First-principles data

We ran DFT (PBE) on FeNiB2 (space group Pmn2_1) (-1.5% uniaxial strain along [100]) and found that its d_max from Ni to its first coordination shell is 2.187 angstrom and its average transverse strain is 0.643 %. We ran DFT (PBEsol) on nickel monosilicide (space group Pmmn) (+2.4% uniaxial strain along [010]) and found that its d_max from Ni to its first coordination shell is 2.654 angstrom and its average transverse strain is -1.208 %.